{"formula": "AcNaSeTe", "sg": "R3m", "xc": "DFT (PBEsol)", "heat of formation [eV atom⁻¹]": -1.5}